{"formula": "KGaBr₆", "sg": "P1", "xc": "r2SCAN+rVV10", "E(VB) − E(VB−1) [eV]": 0.01}
{"formula": "BaSiTe₃", "sg": "P-1", "xc": "r2SCAN+rVV10", "E(VB) − E(VB−1) [eV]": 0.21}